DFT results

[r²SCAN] GaSrLiN2 (space group No. 2): ΔHf = -0.73 eV per atom
[HSE] gadolinite-(Y) (FeBe2Y2Si2O10) (remark: the magnetic order is undecided): largest atom-resolved magnetic moment = 3.40 μ_B, μ_0M_s = 0.26 T, FM stabilisation energy against the most favourable competing order = 0.0 meV per magnetic atom
[r²SCAN] NdCsTe2 (space group No. 166): density ρ = 5.24 g/cm³, E_compound − E_competing phases = -93 meV/atom
[r²SCAN+rVV10] In16MnGeAs6Se36 (space group No. 1) (remark: the magnetic order is undecided): largest atom-resolved magnetic moment = 4.35 μ_B, μ_0M_s = 0.04 T, FM stabilisation energy against the most favourable competing order = -1 meV per magnetic atom
[rev-vdW-DF2] Pt8LiNa7As8S16 (space group No. 1): density ρ = 5.42 g/cm³, E_compound − E_competing phases = 26 meV/atom
[DD-RSH-CAM with spin-orbit coupling] CuBTe2 (space group No. 122): calculated band gap Eg = 1.59 eV
[r²SCAN+rVV10] NiWO4 (space group P2/c): total magnetic moment per atom = 0.00 μB/atom
[r²SCAN+rVV10] Cu12Sb3AsS16 (space group Amm2): elongation of the equilibrium crystal habit = 1.04, degree of flatness of the equilibrium particle shape = 1.04, proportion of the equilibrium particle surface occupied by the dominant facet type = 22 %, average surface energy of the equilibrium crystal shape = 0.50 J m-2, nanoparticle formation energy (size 5 nm) = -0.225 eV per atom, sphericity of the Wulff shape = 0.93